At the r²SCAN level, Ta-site Bi (Bi_Ta) in gadolinium tantalate (P2/c, No. 13) (1 of 4 replaced) (remark: doubtful: it includes the strain energy of another functional's geometry) shows a substitutional energy of 8.2 eV. At the WC level, the (11-20) facet of Al4 Cu1 Ti2 (R3m, No. 160) (5.6 Å thick layer) shows a DOS near EF (about ±0.2 eV) of 0.870 states/eV per atom. According to SevenNet-0 (machine-learned potential), the (110) facet of Ba2 Mg1 Sr1 (P4/mmm, No. 123) (9.2 Å thick layer) has a surface energy σ of 0.1 J/m^2. At the PBEsol+DMFT level, Zr2NiP2 (P63/mmc) shows a long-time d-shell moment in the paramagnet (maximum over sites) of 0.031 μB, a largest equal-time local magnetic moment of any d shell of 0.959 μB and a QP mass enhancement of 1.024. According to LAK, Lu1 O8 Sc1 V2 (I-4, No. 82) (remark: doubtful) has a me* of 2.90 m₀. At the vdW-DF3-opt2 level, a two-dimensional crystal of Hf2 Nb1 S8 Zr1 (Pm, No. 6) (layer count 2) shows a DOS near EF (about ±0.2 eV) of 0.351 states/eV per atom. At the r²SCAN0 level, a neutral vacant F site (Va_F) (site 3 of 3) in Co1 F5 Mg1 (C2/c, No. 15) (calculated in a cell of 28 atoms) (remark: not the ground state) shows a computed energy gap between occupied and unoccupied states of 1.486 eV, a total spin magnetic moment of the cell of 15 μB and a maximum site-projected spin moment of 3.362 μB. At the rVV10 level, FeNb2S6 (C2/m) shows a computed energy gap of 0.0 eV. According to PET-OMat-S (machine-learned potential), the (111) facet of In2 La6 N1 (Fm-3m, No. 225) (17.5 Å thick layer) has a surface energy σ of 0.5 J/m^2. According to r²SCAN, the (11-20) facet of Ge1 Hf1 O3 (R3m, No. 160) (11.5 Å thick layer) has a surface energy σ of 0.8 J/m^2. At the r²SCAN+D3(BJ) level, Mo-site Re (Re_Mo) (next to 6 S) in Mo1 S3 Te1 V1 (P-6m2, No. 187) (1 of 6 replaced) shows a substitutional energy of 1.5 eV. At the GGA-PBEsol level, a neutral vacant S site (Va_S) (site 1 of 2) in Cs1 Na2 Rb1 S2 (P4mm, No. 99) (48-atom supercell, referenced to the pure elements) shows a formation energy E_f of 4.0 eV.